Simulation summary

At the HSE06 level, tetragonal NpNi2Sn2 in No. 139 shows a computed band gap of 0.00 eV.